DFT results

compound	theory	adsorption energy of the last O atoms [eV]	mean O adsorption energy [eV]
adsorbed oxygen on the (0001) face of ruthenium held at a strain of +2% and exposed to 300 L of O2 at T = 600 K	the mean of r²SCAN and BEEF-vdW	-1.63	-2.37
O adsorbed on monolayer Pt on Ir(111) after exposure to 1000 L of O2 at 450 K	PET-MAD (a learned potential)	-1.02	-1.41